Calculated properties

Q: What does rev-vdW-DF2//r2SCAN+rVV10 give for the reaction Sc* + 3 F* + 3 Hdmae(g) → Sc vacancy + Sc(dmae)3(g) + 3 HF(g) (dmae = 2-dimethylaminoethoxide) at a top Sc atom (originally bonded to 5 F) on ScF3(100) at its fivefold site (1.62 nm² cell) (remark: r2SCAN+rVV10 missed its lab check on which materials etch; includes a rearrangement of the surface; the vacancy's form may be peculiar to r2SCAN+rVV10)?
A: The net reaction energy per atom removed is 5.08 eV.